Simulation summary

According to r2SCAN+rVV10, a Mnᵢ center in gamma-InSe [R3m, rhombohedral] has a shortest Mn–Se bond length, q = +2 of 2.71 Å, a shortest Mn–Se bond length, q = +1 of 2.55 Å and a shortest Mn–Se bond length, q = 0 of 2.47 Å. According to DFT-HSE06, a Mn_{Zn} center in ordered Mg₀.₁₂₅Zn₀.₈₇₅Se [F-43m, cubic] (atomically ordered alloy, substitution at the 4b Wyckoff site, 4 neighbouring Se atoms, average site–Se distance 2.47 Å) has a shortest Mn–Se bond length, q = 0 of 2.52 Å and an off-center distance of the Mn dopant, charge state 0 of 0.01 Å.